Computed values

Within hybrid DFT (HSE06), Sr2BiSbO4BrCl (space group Pm, no. 6) is found to have an energy relative to the composition-weighted average of Sr2Sb2O4BrCl and Sr2Bi2O4BrCl in their Pm forms of -1.114 meV per atom.